crystal  system  theory  remark  ETS relative to the gas-phase reactant [eV]
POF₃* → PF₃* + O* on Ir(111) at a PF₃ precoverage of 2.9 nm⁻²  lateral cell area: 1.03 nm²  rev-vdW-DF2  this method missed its lab check on clean surfaces' barriers; any barrier to entering the layer is left out  -0.47